DFT results

Q: What does HISS give for the (010) surface of PtNi5Al6 (Cmmm) (6.2 Å film)?
A: The theoretical energy band gap is 0.0 eV.

Q: What does HSE12 give for In2Sb4O8BrCl (I4/mmm, No. 139)?
A: The theoretical energy band gap is 2.0 eV.